Crystal & Space group & Method & Remark & Mg2SnPBr3–Ca2SnPBr3 mixing energy (P4/mmm endmembers as reference) [meV/atom] \\
\hline
SnMgCaPBr3 & Pmmm & SCAN & doubtful: the cell and its end members may not have kept one structure & 13.77 \\